DFT-PBEsol gives Pd incorporated on the Cu sublattice (5-fold site) in LaCu₂SnSb (Cmme) (site fraction 1/12) an energy of substitution of -1.0 eV.